formula; space group; functional; remark; result
Sc3MoN4; I-43m; HSE06; -; "strongest IR peak position in HSE06 412 cm⁻¹; IR intensity of the strongest mode (HSE06) 8965 km/mol per formula unit; total IR intensity per unit volume (HSE06) 168.02 km/mol per Å³; HSE06 intensity of the strongest IR band as a share of the total IR intensity 62 %; frequency of the highest optical mode at Γ calculated with the HSE06 hybrid functional, neglecting LO–TO splitting 720 cm⁻¹"
CuMg14CdO16; Pmmm; HSE06; -; "strongest IR peak position in HSE06 357 cm⁻¹; IR intensity of the strongest mode (HSE06) 5349 km/mol per formula unit; total IR intensity per unit volume (HSE06) 63.64 km/mol per Å³; HSE06 intensity of the strongest IR band as a share of the total IR intensity 27 %; frequency of the highest optical mode at Γ calculated with the HSE06 hybrid functional, neglecting LO–TO splitting 648 cm⁻¹"
Sc3GaO6; R-3; HSE06; -; "strongest IR peak position in HSE06 386 cm⁻¹; IR intensity of the strongest mode (HSE06) 2092 km/mol per formula unit; total IR intensity per unit volume (HSE06) 82.62 km/mol per Å³; HSE06 intensity of the strongest IR band as a share of the total IR intensity 22 %; frequency of the highest optical mode at Γ calculated with the HSE06 hybrid functional, neglecting LO–TO splitting 699 cm⁻¹"
inverse spinel diiron nickel tetraoxide; Imma; HSE06; with a line 96% as strong at 551 cm⁻¹; strongest IR peak position in HSE06 533 cm⁻¹